Crystal  Case  Method  Remark  Increase in potential energy at t = 111.06 fs [eV]  Increase in potential energy at t = 135.06 fs [eV]  Increase in potential energy at t = 168.06 fs [eV]  Increase in potential energy at t = 216.06 fs [eV]  Increase in potential energy at t = 274.77 fs [eV]  Increase in potential energy at t = 334.42 fs [eV]
S-for-O substituted monoclinic HfO2(-111) at 5.3 atoms/nm², from an initially bare slab  recoil ejection of HfS from the surface, collective outward surface-normal recoil of 19.02 eV on HfS with its co-shared ligands, 3 Hf-O, 2 Hf-S and 1 S-Hf substrate bonds, Hf 1.44 Å below the highest atom, 1.31 nm² cell, 0 K, one trajectory  r2SCAN molecular dynamics  may be off, as the trajectory didn't conserve energy well  10.84  12.34  13.32  14.28  13.51  14.40